DFT results

According to DFT (r2SCAN), Fe3CrSb4 (P-3m1, #164) has a density of states within about 0.2 eV of the Fermi level of 1.005 states/eV per atom, a spin polarisation near the Fermi level of -55.64 % and a largest spin moment on one atom of 3.069 μB. At the N12 level, the (001) surface of CoCrP2 (P21/m) (11.6 Å film) (remark: doubtful: it includes the strain energy of another functional's geometry) shows a surface energy of 2.25 J/m2.